amorphous SiO₂ with a surface Si-CH₃ density of 4.1 nm⁻², O atom (in C12H28HfO4; bonded to C and Hf, and to Si of the surface) of reacted Hf(OiPr)4 (split into C9H21HfO3 (on O) and C3H7O (on Si)), areal coverage of 0.34 per square nanometer / r2SCAN+rVV10 (remark: one small patch, and a learned potential made the glass; other products may be lower) / bond length O-C 1.47 Å / bond length O-Hf 2.54 Å / bond length O-Si (to the surface) 1.67 Å / height above the adsorbate-free surface's top heavy atom 0.3 Å
4H-silicon carbide [P6₃mc], oxygen–scandium complex (Oᵢ–Sc_Si), 4H, q = 0, Cs symmetry / PBEsol at r2SCAN's lattice / bond length O-C (at the defect) 1.368 Å
clean cubic TaN(100) in a distorted geometry, O atom (bonded to C, and to Ta of the surface) of intact adsorbed CF3COOH, areal coverage of 0.65 per square nanometer / r2SCAN+rVV10 (remark: the thin slab distorts; the surface is metastable, as it has a lower form) / bond length O-C 1.40 Å / bond length O-Ta (to the surface) 2.03 Å / height above the adsorbate-free surface's top heavy atom 1.4 Å
bare monoclinic HfO2(-111), O atom (in C11H10Co2O5; bonded to C; one of 3 alike) of the adsorbed product of the step CCTBA → CO* + C11H10Co2O5* (CCTBA dissociates at its Co-C bond), coverage 0.76 per nm² / r2SCAN+rVV10 (remark: the product may have lower forms) / bond length O-C 1.14 Å / height above the adsorbate-free surface's top heavy atom 3.8 Å
hydroxylated anatase TiO₂(001) surface (4.7 terminal OH/nm²), O atom (bonded to C, and to Ti of the surface) of intact adsorbed butanal, areal coverage of 0.78 per square nanometer / r2SCAN+rVV10 (remark: the real surface's full reconstruction is left out; at best metastable, as a reacted form is lower; a bond of the surface opens) / bond length O-C 1.38 Å / bond length O-Ti (to the surface) 1.86 Å / height above the adsorbate-free surface's top heavy atom -0.6 Å